CrAl in Pm$\bar{3}$m by SevenNet-l3i5 (machine-learned potential) (remark: not the ground state) → atomic volume 13.3 Å³/atom
BaIn2P2 in R-3m by HSE06 → calculated energy band gap 0.64 eV
MgHfPtZn in F$\bar{4}$3m, at 5 GPa by HSE06 → electronic density of states near the Fermi level (within about 0.2 eV) 0.345 states/eV per atom, average Fermi velocity 4.988 10⁵ m/s
Y2Ga in I4/mmm by MACE-MPA-0 (machine-learned potential) → E$_{form}$ -0.40 eV per atom
Na$_{4}$KH$_{5}$ in R$\bar{3}$m by PET-OMAD-S (machine-learned potential) → min. optical phonon freq. at Γ (imag. as negative) 68.60 cm-1
CuLa$_{2}$N$_{2}$ in I4/mmm by optB86b-vdW → E$_{form}$ -1.18 eV per atom
AgAlSiS$_{4}$ in I$\bar{4}$ by MACE-MPA-0 (machine-learned potential) (remark: without LO-TO splitting) → top zone-centre optical mode 488 cm-1
BeCd$_{4}$S$_{4}$Se in R3m by MACE-MPA-0 (machine-learned potential) (remark: without LO-TO splitting) → top zone-centre optical mode 561 cm-1
MgInGa$_{4}$S$_{8}$ in F$\bar{4}$3m, -3% uniaxial strain along [111] by r2SCAN (remark: without LO-TO splitting) → top zone-centre optical mode 390 cm-1
CaGa$_{2}$SiN$_{4}$ in I$\bar{4}$2m by r2SCAN+D4 → orientationally averaged electronic relative permittivity ε$_{r}$,∞ 5.341, directionally averaged long-wavelength refractive index 2.311, birefringence Δn (n$_{e}$ − n$_{o}$) -0.053
NaInCl$_{4}$ (sodium tetrachloroindate) in I$\bar{4}$ by HSE06 (remark: doubtful: it relaxed to a cell whose proportions differ from the given one's by over 8%) → E$_{form}$ -1.45 eV per atom
CsLuS$_{2}$ in R$\bar{3}$m by PBEsol (remark: without LO-TO splitting) → top zone-centre optical mode 279 cm-1